DFT (r2SCAN) predicts that tantalum tungsten carbide (Ta₃W₃C₅) [#8] has an average distance between Ta and its 5 nearest neighbours of 2.212 Å.